Computed values

## free pair of neutral magnesium and platinum atoms, lowest-lying state found, classical elastic scattering, repulsive part of the interaction, vs. relative kinetic energy
scalar-relativistic Hartree-Fock results
remark: not checked against measurements
MTCS at 100 eV: 3.84 Å²
MTCS at 300 eV: 2.34 Å²
MTCS at 1000 eV: 1.21 Å²
MTCS at 3000 eV: 0.608 Å²

## an isolated pair of neutral Ag and Ta atoms, lowest electronic state found, classical scattering by the repulsive part of the potential, by centre-of-mass energy
scalar-relativistic Hartree-Fock results
remark: not checked against measurements
MTCS at 100 eV: 5.12 Å²
MTCS at 300 eV: 3.34 Å²
MTCS at 1000 eV: 1.98 Å²
MTCS at 3000 eV: 1.12 Å²